First-principles data

MgZnO$_2$ (Pmc2₁) with Si replacing 3.12% of the Mg atoms, a dopant density of 6.6×10²⁰ cm⁻³, ordered alloy, periodic array of neutral dopants, at the undoped r2SCAN lattice, no spin-orbit coupling by r²SCAN (remark: the same calculation in HSE06 missed its lab check) => optical effective mass along a (undoped host with as many electrons in rigid bands) 0.496 m_e, optical effective mass along b (undoped host with as many electrons in rigid bands) 0.516 m_e, optical effective mass along c (undoped host with as many electrons in rigid bands) 0.505 m_e